r²SCAN gives monoclinic SrWF5 in C2/c a theoretical gap between filled and empty levels of 0.000 eV.
r²SCAN gives N substituting for B in Pt3B in P2221 (1 in 8) a density of states within about 0.4 eV of the Fermi level of 0.439 states/eV per atom.
HISS predicts that orthorhombic InGa2As3 in C2221 has a theoretical smallest direct gap of 1.246 eV.
r2SCAN+rVV10 predicts that the (11-20) surface of V3CoNi2Si3 in P3m1 (7.4 Å film) has a surface energy of 2.07 J/m².